Simulation summary

Crystal, Symmetry, Theory, Remark, Compression modulus [GPa], experiment
AlC2RuZr4, P-6m2, DFT (PBEsol), -, 154, -
AsCoNb4, P4/mcc, DFT (PBEsol), -, 201, -
BGaIn2NP3, P1, MACE-MPA-0 (machine-learned potential), -, 68, -
Co3NiPd, Cmcm, DFT (PBEsol), -, 223, -
MoRh2Ti3, P-3m1, PET-OMat-S (machine-learned potential), -, 185, -
Co2Cr2NiPt3, Fmmm, hybrid DFT (HSE06), doubtful: the cell isn't fully relaxed, 163, -
Au2CsRb, Amm2, PET-OMat-S (machine-learned potential), -, 12, -
WNi2, P6/mmm, DFT (PBEsol), -, 281, -
AgGaS2Se2Zn2, Cm, DFT (PBEsol), -, 66, -
MoNbW4, P3m1, DFT (PBEsol), -, 292, -
Hf5In3, P4/mmm, DFT (PBEsol), -, 102, -
zinc-blende AlP, F-43m, hybrid DFT (HSE06), -, 91, bulk modulus 95 GPa
MoNb2W, P4/mmm, PET-OMat-S (machine-learned potential), -, 220, -
HfMoN2, P-6m2, DFT (PBEsol), -, 313, -
Br4Cs2Pb, C2/m, PET-OMAD-S (machine-learned potential), -, 16, -
Hf6PSi2, P-62m, DFT (PBEsol), -, 154, -
Co2Cu8NiPt3, C2, EAM (force field), -, 166, -
In2La2Se5TeZn2, Pm, DFT (PBEsol), -, 25, -
BaInP, P4/nmm, DFT (PBEsol), -, 35, -
WSO2, P4/mmm, DFT (r2SCAN), -, 185, -
CoHgZr, P-62m, MACE-MPA-0 (machine-learned potential), -, 134, -
CaNiP2Pd, I-4m2, DFT (PBEsol), -, 129, -
Ba3Zn2NiO6, C2, hybrid DFT (HSE06), -, 91, -
MgCu2SiS2TeSe, Cm, hybrid DFT (HSE06), -, 56, -
CaZrNb2O8, I-4m2, DFT (r2SCAN), -, 144, -
AlGa3Pt2Si2Sr2, C2, PET-OMat-S (machine-learned potential), -, 80, -
Ba5Bi5Ga2, C2/m, PET-OMAD-S (machine-learned potential), -, 29, -
Zr4Si4Te2SeS, I4mm, DFT (PBEsol), -, 90, -
Al3Ga5Se7Te, P3m1, MACE-MPA-0+D3(BJ) (machine-learned potential), -, 35, -
BaRh6SrZn4, P6/mmm, DFT (r2SCAN), -, 123, -
GeSnV, P3212, DFT (PBEsol), -, 124, -
Ni7Pt3, C2/m, MEAM (force field), -, 211, -